With rev-vdW-DF2, we obtain for the reaction Sc(cyclo[C(CH2)CHCHCHCH])* → Sc* + cyclo[C(CH2)CHCHCHCH]* on Sc/Si-terminated ScSi(010) (axes c < a < b) a Sc-C separation at the saddle point for the dissociating bond of 3.35 angstrom, a modulus of the imaginary harmonic frequency of the transition structure on a rigid slab of 29 cm^-1, a net charge on the adsorbate at the saddle point (Bader partitioning) of -0.91 e and a ΔZPE‡ (forward) of -0.05 eV.